Simulation summary

[r²SCAN+rVV10 with HSE06 band edges] CaZrO3(001)/SnO2(100) interface: valence-band offset (CaZrO3 minus SnO2) = -0.340 eV, conduction-band offset (CaZrO3 minus SnO2) = 2.44 eV
[r²SCAN+rVV10 with HSE06 band edges] Ag2GeS3(100)/SnO2(110) interface: valence-band offset (Ag2GeS3 minus SnO2) = 2.76 eV, conduction-band offset (Ag2GeS3 minus SnO2) = 1.53 eV
[r²SCAN+rVV10 with HSE06 band edges] I41/amd TiO2(112) on P-1 HfZrO4(001) [baddeleyite (001)]: valence-band offset (TiO2 minus HfZrO4) = 0.0308 eV, conduction-band offset (TiO2 minus HfZrO4) = -1.74 eV
[r²SCAN+rVV10 with HSE06 band edges] KN3(001)/hexagonal MoTe2(0001) interface, coincidence cell 2: valence-band offset (KN3 minus MoTe2) = -1.96 eV, conduction-band offset (KN3 minus MoTe2) = 2.35 eV